First-principles data

Mg2InSbO6 (space group R3) by RS-DDH → calculated band gap 4.74 eV
S$_5$SnTeV$_2$ (space group P3m1), biaxially strained by +0.5% in the (0001) plane by rev-vdW-DF2 → net magnetic moment 0.15 μB/atom
InGa3SbAs3 (space group P1) by PET-OMat-S (machine-learned potential) (remark: without LO-TO splitting) → highest zone-center phonon frequency 239 cm-1
BaSrHf2O6 (space group R3m), on the lattice of BaSrTi2O6 by r²SCAN → calculated smallest direct gap 4.490 eV
La$_2$MnNi$_3$Sn$_4$ (space group P$\bar{4}$m2) by r²SCAN (remark: not the ground state) → volume 21.1 Å³/atom
HfN$_3$Ti$_2$ (space group C2/m), biaxially strained by -1% in the (010) plane by PET-OMat-S (machine-learned potential) → energy relative to the unstrained cell 3.642 meV/atom, mean in-plane stress, positive in tension -5.712 GPa
CdMg$_3$N$_2$O (space group P4/mmm) by r²SCAN → elastic constant C44 39.47 GPa, Poisson's ratio (Hill average) 0.283, longitudinal speed of sound in a polycrystal 6.704 km/s, transverse speed of sound in a polycrystal 3.688 km/s, elastic Debye temperature 537.3 K
Ta5Mn4Ni (space group P4/mmm) by DFT-LDA → density of states within about 0.2 eV of the Fermi level 0.630 states/eV per atom
C16H10HgN4O2 (space group P-1), at 4.5 GPa by r²SCAN+D3(BJ) → mean electron effective mass 0.61 m_e
ordered MgZr$_{0.5}$Ti$_{0.5}$O$_3$ (space group R3), biaxially strained by -2.4% in the (11$\bar{2}$0) plane by CHGNet 0.3.0 (machine-learned potential) → energy relative to the unstrained cell 8.952 meV/atom, mean in-plane stress, positive in tension -5.510 GPa
Hg$_2$P$_2$Sr (space group P$\bar{3}$m1) by GGA-PBEsol → density of states within about 0.2 eV of the Fermi level 0.055 states/eV per atom, shear modulus (Hill average) 23.62 GPa, Young's modulus (Hill average) 62.59 GPa, elastic constant C11 125.5 GPa, elastic constant C12 43.04 GPa, elastic constant C13 32.00 GPa
Fe$_2$Ni$_3$Pd$_2$ (space group C2/m) by EAM (force field) → bulk modulus 150 GPa
In$_3$S$_2$SeTe (space group P$\bar{1}$), ordering with P$\bar{1}$ symmetry, 80% of pairs unlike by MS0 (remark: doubtful: it includes the strain energy of another functional's geometry) → formation energy -0.43 eV/atom
Ag$_2$CuIn$_2$Ni (space group P3m1), biaxially strained by -4.5% in the (0001) plane by LAK → density of states within about 0.2 eV of the Fermi level 0.288 states/eV per atom
Al$_2$InN$_6$Sc$_3$ (space group Amm2), uniaxial strain ∥ [010]: +1.2% by GGA-PBEsol → volume 10.6 Å³/atom
LaYNi2Ge4 (space group Amm2), +1.5% biaxial strain in the (001) plane, other dimensions held by GGA-PBEsol → density of states within about 0.2 eV of the Fermi level 0.454 states/eV per atom, energy relative to the unstrained cell 5.290 meV/atom, mean in-plane stress, positive in tension 3.158 GPa
C$_4$H$_8$N$_{10}$O$_8$ (space group P$\bar{1}$), 6 GPa by TASK → calculated smallest direct gap 3.087 eV
GeO$_6$PbSe (space group P312), uniaxial strain ∥ [0001]: +1.5% by r²SCAN → calculated band gap 2.32 eV
Ge$_5$Se$_4$SnTe$_2$ (space group Pmm2) by rMS-RPBEl (remark: doubtful: it includes the strain energy of another functional's geometry) → formation energy 0.06 eV/atom
hexagonal CdSe, uniaxial strain ∥ [1$\bar{1}$00]: -1.2% by DD-r²SCANH → calculated band gap 1.89 eV; vs expt.: unstrained CdSe (P63mc): band gap 1.75 eV (298 K)
BrSbTe (space group P3m1) by r²SCAN → median energy of the optical transitions 3.452 eV
ThCr2Si2-type As$_2$BaPd$_2$, 4.5 GPa by PET-OMAD-S (machine-learned potential) → volume 19.6 Å³/atom
Br$_2$H$_6$SSe (space group R3m), biaxially strained by +1% in the (0001) plane by rev-vdW-DF2 → mean electron effective mass 0.52 m_e
cubic perovskite BaO$_3$Ru (space group Pm$\bar{3}$m), 12 GPa by PET-OMat-S (machine-learned potential) → shear modulus (Hill average) 84.35 GPa, Young's modulus (Hill average) 221.5 GPa, elastic constant C11 300.6 GPa, elastic constant C12 145.5 GPa, elastic constant C44 89.22 GPa, Poisson's ratio (Hill average) 0.313
MgZrF6 (space group P4/mmm) by r²SCAN+SOC → calculated band gap 0.26 eV
CrN$_4$Nb$_3$ (space group R$\bar{3}$m) by SCAN+rVV10 (remark: doubtful) → density of states within about 0.2 eV of the Fermi level 0.408 states/eV per atom, largest spin moment on one atom 2.482 μB
GaNSn$_3$ (space group Cmcm) by GGA-PBEsol → volume 20.3 Å³/atom
BaBiCaO$_6$Sn (space group F$\bar{4}$3m) by TPSS → volume 15.2 Å³/atom
Cs2LiCrH6 (space group P-3m1) by DFT-LDA → net magnetic moment 0.30 μB/atom
Nb$_2$Ta$_3$W$_3$ (space group Immm) by mBEEF → density of states within about 0.2 eV of the Fermi level 0.874 states/eV per atom
CdHg$_3$S$_7$Zn$_3$ (space group R3m) by Stillinger-Weber (force field) → bulk modulus 83 GPa
ordered Bi$_2$S$_{0.5}$Se$_{0.5}$Te$_2$ (space group R3m), uniaxial strain ∥ [11$\bar{2}$0]: +1% by r²SCAN+rVV10 → volume 32.5 Å³/atom